[rev-vdW-DF2] SiH2I at Si-terminated MoSi2(112) (tetragonal polymorph) precovered by 1.8 C6H6 per nm², 1.65 nm² cell: minimum adsorbate–surface Si–Mo distance = 2.50 Å, minimum Si-Si bond length between adsorbate and surface = 2.55 Å, minimum adsorbate–surface I–Si distance = 2.77 Å, Si–H bond length in the adsorbate = 1.51 Å, Si–I bond length in the adsorbate = 2.82 Å